FeMnSi in P-62m, Al substitutional on Fe (AlFe), x_Al = 16.7% | r²SCAN | unit-cell parameter a 6.414 Å | unit cell dimension c 3.097 Å | average of the 4 shortest interatomic distances from the doping site 2.485 Å | volume change per atom 1.291 %